With DFT-HSE06, we obtain for CdHg2ZnS4 (Ama2) a calculated band gap E$_{g}$ of 1.32 eV.
With AM05, we obtain for Ti$_{2}$Fe$_{2}$RhPdAl$_{2}$ (No. 115) (remark: doubtful) an average DOS within approximately ±0.2 eV of the Fermi level of 0.533 states/eV per atom.
Calculations on Rh$_{2}$AgGe (No. 225) with PBEsol+SOC yield a heat of formation of -0.17 eV per atom.
Calculations on K$_{2}$BaIrO$_{5}$ (No. 71) with DFT-r2SCAN yield a mean atomic volume of 15.9 Å³/atom.
Calculations on MgCd$_{3}$Se$_{3}$Te (No. 25) ((001) biaxial strain, ε = +0.5%) with SOGGA yield a mean atomic volume of 23.0 Å³/atom.
Calculations on BaCrF$_{6}$ (No. 225) (keeping the SrCrF$_{6}$ lattice) with SCAN yield an average DOS within approximately ±0.2 eV of the Fermi level of 0.969 states/eV per atom, an electron spin polarization in an energy window around E$_{F}$ of 100 % and a maximum site-projected spin moment of 1.948 Bohr magnetons.
With HSE06+D3(BJ), we obtain for HfVPb3S10 (P3m1) (on the lattice of HfVSn3S10) a magnetic moment per atom of 0.07 μB/atom.
Calculations on PtNi$_{3}$O$_{6}$ (No. 146) with PBEsol+SOC (remark: not the ground state) yield a maximum site-projected spin moment of 1.349 Bohr magnetons and a magnitude of the largest atomic orbital magnetic moment of 0.095 Bohr magnetons.
With r²SCAN+rVV10+SOC, we obtain for Pb$_{4}$Sb$_{6}$S$_{13}$ (No. 1) (at 1.5 GPa) a calculated band gap E$_{g}$ of 1.02 eV.
With r²SCAN+D3(BJ), we obtain for F (I4/m) (at 4 GPa) an average electron effective mass of 2.42 mₑ.
With GW (G0W0 from PBEsol), we obtain for NiCu (No. 221) a calculated band gap E$_{g}$ of 0.00 eV.
Calculations on HfSn$_{3}$O$_{8}$ (No. 12) with AM05 yield an average electron effective mass of 0.27 mₑ.
Calculations on RbCrVCl$_{6}$ (No. 162) with v2-sregTM yield a magnetic moment per atom of 0.67 μB/atom.
With optB88-vdW, we obtain for Mn6Bi2P (P-62m) (spins ferromagnetic) a magnetic moment per atom of 1.71 μB/atom.
Calculations on PtCuF4 (Immm) (+3% uniaxial strain along [100]) with DFT-r2SCAN yield an average DOS within approximately ±0.2 eV of the Fermi level of 0.267 states/eV per atom, an electron spin polarization in an energy window around E$_{F}$ of -79.12 %, a maximum site-projected spin moment of 0.595 Bohr magnetons, an energy relative to the unstrained structure of 1.618 meV/atom and a uniaxial stress (+ tensile, − compressive) of 1.379 GPa.
Calculations on AgAlGeO$_{4}$ (No. 82) (ε$_{biax}$ = +2.4% in the (001) plane, all other strains zero) with SCAN (remark: doubtful) yield an orientationally averaged effective hole mass (harmonic average) of 4.171 mₑ.